DFT results

Formula & Space group & Method & Heat of formation [eV atom⁻¹] \\
\hline
MoZr2Mg & #123 & RPA@r²SCAN & 0.02 \\